[PBE0@PBE] potassium sodium chloride K2NaCl3 (P-3m1, #164), Pb atom occupying a Na lattice site, 1 out of 4: calculated widest gap near the Fermi level = 3.840 eV, calculated gap between filled and empty levels = 2.004 eV, net spin moment of the cell = 1 μB, largest spin moment on one atom = 0.196 μB
[r²SCAN] niobium tungsten sulfide NbWS4, neutral S vacancy (next to 2 Nb and 1 W) in a sheet, supercell of 36 atoms: density of states within about 0.4 eV of the Fermi level = 0.416 states/eV per atom
[SevenNet-0 (machine-learned potential)] SnGeSb4Te2S6 (Cm) (remark: doubtful: it includes the strain energy of another functional's geometry): energy of mixing from SnGeSb4Te8 and SnGeSb4S8 in the Cm structure = -1.993 meV/atom
[LDA] NbW3S4Se4 (Cm, #8), 2D slab, 1-layer: work function = 5.8 eV
[PBE+D3(BJ)] In3GaSe2S2 (R3m), neutral S vacancy (site 2 of 2), 32-atom cell: mean outward shift of the defect site's first shell of neighbours = -0.228 Å, largest shift of a host atom = 0.230 Å
[PBEsol] cubic BaSnO3 (Pm-3m), Y substituting for Ba, 1 in 7: substitution energy = -0.1 eV
[PBE+D3(BJ)] BiSb3Se2Te4 (Cm, #8), 2D slab, 1-layer: electron affinity = 4.3 eV
[PET-OMat-S+D3(BJ) (machine-learned potential)] As2Sb2Se3Te3 (P-1): volume = 27 Å³ per atom
[LDA] PdTeSe (P3m1, #156): density of states within about 0.4 eV of the Fermi level = 0.448 states/eV per atom
[PET-MAD-S 1.6 (machine-learned potential)] hafnium zirconium titanium nitride HfZrTiN3 (P3m1, #156), neutral Ti vacancy, 24-atom simulation cell, with respect to the elemental phases: formation energy = 2.9 eV
[PBE+D3(BJ)] 2H-SnS2 (P-3m1), sheet, 2 layers: ionization potential = 6.7 eV [experimental value: SnS2 (P-3m1): ionisation energy 6.44 eV (single crystal, 300 K, slight surface contamination, possible band bending, XPS)]
[PET-OMAD-S+D3(BJ) (machine-learned potential)] In5GaSe6 (Cm): lowest optical phonon at the zone centre (negative if imaginary) = 39.15 cm⁻¹
[PBE] scandium titanium nitride Sc3TiN4 (Pm-3m, #221), neutral Sc antisite on the Ti site, 32-atom simulation cell, with respect to the elemental phases: formation energy = -0.6 eV
[MACE-MPA-0 (machine-learned potential)] orthorhombic MnAl6, Ti atom occupying a Mn lattice site, 1 out of 4: substitution energy = 0.9 eV
[PBEsol] tungsten ruthenium phosphide WRuP2 (Pmn21, #31), Zr atom occupying a W lattice site, with 25% zirconium: lattice constant a = 3.231 Å, lattice constant b = 5.709 Å, lattice constant c = 6.200 Å, mean distance from the doped site to its 6 nearest neighbours = 2.591 Å, change in volume per atom = 4.418 %
[LDA] hafnium oxysulfide (P213, #198), (001) slab, film thickness 11.3 Å (remark: doubtful: it includes the strain energy of another functional's geometry): surface energy = 1.9 J/m²
[PBEsol] indium gallium antimonide InGaSb2 (P3m1, #156), (11-20) slab, film thickness 4.5 Å: mean distance to the nearest neighbour = 2.647 Å, distance between the film's outermost nuclei = 3.021 Å, shortest distance between two atoms = 2.604 Å
[MACE-MPA-0 (machine-learned potential)] Fe2SeS, 2D slab (remark: doubtful: the cell and its end members may not have kept one structure): energy of mixing from FeS and FeSe as such sheets = 11.64 meV/atom
[MACE-MPA-0 (machine-learned potential)] platinum nickel germanide PtNiGe (Pmmn, #59): lowest optical phonon at the zone centre (negative if imaginary) = 58.58 cm⁻¹
[LDA] Cd4Zn2TeS5 (C2): formation energy = -0.7 eV per atom
[PBE] AlTaN2O (Cc, #9), neutral N vacancy (next to 1 Al and 2 Ta), supercell of 40 atoms: net spin moment of the cell = 1 μB, largest spin moment on one atom = 0.085 μB
[HSE03] 3R-MoSSe (R3m, #160), 2D slab, 3-layer-thick film (remark: doubtful): electron affinity = 3.5 eV
[SevenNet-0 (machine-learned potential)] YNbO4 (P2/c), (001) surface, 10.6 Å film: surface energy = 0.8 J/m²
[WC] gallium(III) nitride, (11-20) slab, film thickness 11.1 Å (remark: doubtful: it includes the strain energy of another functional's geometry): surface energy = 1.9 J/m²